cubic LuCu5, (001) biaxial strain, ε = +1%; PBEsol; ρ: 9.920 g/cm^3; average nearest-neighbor distance ⟨dNN⟩: 2.554 angstrom; shortest bond length from Cu to its first coordination sphere: 2.414 angstrom; maximum first-shell Cu–neighbour separation r_max: 2.992 angstrom; relative change in the (001) interplanar spacing: -1.203 %
CoPtSn4 [P4/mmm]; PBEsol; ρ: 9.755 g/cm^3; average nearest-neighbor distance ⟨dNN⟩: 2.691 angstrom; lattice parameter a: 4.422 angstrom; unit cell dimension c: 6.345 angstrom; average distance from the Pt site to its 8 nearest neighbors: 2.768 angstrom
SnO2 [P3_221]; PBE; ρ: 4.550 g/cm^3; average nearest-neighbor distance ⟨dNN⟩: 1.971 angstrom; lattice parameter a: 5.464 angstrom; unit cell dimension c: 6.382 angstrom; average distance from the Sn site to its 4 nearest neighbors: 1.975 angstrom; vs experimental value: SnO2 (cassiterite, P42/mnm): density 7 g/cm³ (synthetic)
AlBP2 [P-3m1]; PBE+D3(BJ) (remark: doubtful); ρ: 2.753 g/cm^3; average nearest-neighbor distance ⟨dNN⟩: 2.091 angstrom; unit cell dimension c: 13.07 angstrom; average distance from the P site to its 3 nearest neighbors: 2.131 angstrom
VPtNi2Si4 [Pm]; PBEsol; ρ: 7.281 g/cm^3; average nearest-neighbor distance ⟨dNN⟩: 2.311 angstrom; lattice parameter a: 5.082 angstrom; cell length b: 3.523 angstrom; unit cell dimension c: 6.195 angstrom; β (conventional cell): 101.9 degrees
Zn3In2Te6 [P3m1]; PBE+D3(BJ); ρ: 5.888 g/cm^3; average nearest-neighbor distance ⟨dNN⟩: 2.690 angstrom; lattice parameter a: 4.308 angstrom; unit cell dimension c: 20.90 angstrom; first-shell ⟨d⟩ at the Te site: 2.727 angstrom
rhombohedral FeF3 [R-3c], (0001) biaxial strain, ε = +3%; PBE; ρ: 3.149 g/cm^3; average nearest-neighbor distance ⟨dNN⟩: 1.952 angstrom; vs experimental value: unstrained FeF3 (R-3c): density 3.52 g/cm³ (293 K)
Sn5SSe5Te4 [P3m1]; PBE+D3(BJ); ρ: 6.293 g/cm^3; average nearest-neighbor distance ⟨dNN⟩: 2.790 angstrom; lattice parameter a: 3.901 angstrom; unit cell dimension c: 30.65 angstrom; average distance from the Sn site to its 6 nearest neighbors: 2.818 angstrom
HfZr2GeS8 [Pmm2]; PBE; ρ: 3.590 g/cm^3; average nearest-neighbor distance ⟨dNN⟩: 2.458 angstrom; lattice parameter a: 3.608 angstrom; cell length b: 4.998 angstrom; unit cell dimension c: 17.70 angstrom; average distance from the S site to its 2 nearest neighbors: 2.489 angstrom
ReCoGe2 [P2_1]; PBEsol; ρ: 12.00 g/cm^3; average nearest-neighbor distance ⟨dNN⟩: 2.389 angstrom; lattice parameter a: 4.798 angstrom; cell length b: 4.681 angstrom; unit cell dimension c: 4.813 angstrom; β (conventional cell): 91.23 degrees
Ge2SbSe2I3 [Cmcm]; rev-vdW-DF2; ρ: 5.604 g/cm^3; average nearest-neighbor distance ⟨dNN⟩: 2.846 angstrom; lattice parameter a: 4.204 angstrom; cell length b: 13.66 angstrom; unit cell dimension c: 16.63 angstrom; average distance from the Se site to its 4 nearest neighbors: 2.734 angstrom
anatase TiO2; PBEsol; ρ: 3.896 g/cm^3; average nearest-neighbor distance ⟨dNN⟩: 1.930 angstrom; lattice parameter a: 3.773 angstrom; unit cell dimension c: 9.565 angstrom; d_min(Ti–any atom): 1.930 angstrom; vs experimental value: density 3.79 g/cm³ (anatase, single crystal), a = 3.78, c = 9.49 Å (anatase)